Computed values

With r²SCAN, we obtain for polar orthorhombic ZrO₂ whose cation sites are 6.25% Y and 3.12% Ge, with 1.56% of the O sites vacant to compensate (zero external stress, single Zr₂₉Y₂GeO₆₃ SQS cell, concerted ferroelectric switching by O migration across the cation layers via Pbcm) (remark: the same calculation in r2SCAN+rVV10 missed its lab check; real films switch at far lower fields) an Ec,int from the path's maximum slope, forward direction of 18.8 MV/cm and an intrinsic Ec from the steepest slope of the path (backward) of 16.1 MV/cm.

With r²SCAN, we obtain for cation-codoped polar orthorhombic Hf₀.₅Zr₀.₅O₂ containing Sc (6.25% of cation sites) and Ta (6.25% of cation sites) (cell relaxed to zero stress, single Hf₁₄Zr₁₄Sc₂Ta₂O₆₄ SQS, all units switched together via the tetragonal structure) (remark: the same calculation in r2SCAN+rVV10 missed its lab check; real films switch at far lower fields) an Ec,int from the path's maximum slope, forward direction of 12.8 MV/cm and an intrinsic Ec from the steepest slope of the path (backward) of 14.6 MV/cm.

Calculations on polar orthorhombic (Pca21) HfO2 with La on 3.12% of the cation sites and Nb on 3.12% of the cation sites (stress-free, one quasi-random Hf30LaNbO64 cell, uniform polarization reversal with oxygen crossing the cation planes, through Pbcm) with GGA-PBEsol (remark: the same calculation in r2SCAN+rVV10 missed its lab check; real films switch at far lower fields) yield an Ec,int from the path's maximum slope, forward direction of 18.4 MV/cm and an intrinsic Ec from the steepest slope of the path (backward) of 19.2 MV/cm.

With r²SCAN, we obtain for polar o-HfO₂ with 6.25% of the cations replaced by Sr, placed by filling adjacent cation planes normal to its b axis in turn, and 3.12% of the O sites vacant for compensation (stress-free Hf₃₀Sr₂O₆₂ supercell, uniform polarization switching through the Pbcm phase, oxygen passing through the cation planes) (remark: the same calculation in r2SCAN+rVV10 missed its lab check; real films switch at far lower fields) an Ec,int from the path's maximum slope, forward direction of 21.7 MV/cm and an intrinsic Ec from the steepest slope of the path (backward) of 21.6 MV/cm.